Simulation summary

When C₂H₄(ads) → 2 CH₂(ads) on CoSi₂(110) with Co/Si termination is calculated with RPBE//rev-vdW-DF2, the activation barrier from the adsorbed reactant is 1.44 eV and the energy of the transition state relative to the gas-phase reactant is 0.59 eV.